Calculated properties

orthorhombic C₄Hf₂TaW [Cmmm] by v2-sregTM → density of states within about 0.2 eV of the Fermi energy 0.298 states/eV per atom
monoclinic AlAsGa₂InSb₃ [Cm] by PBEsol → cell volume per atom 28 Å³/atom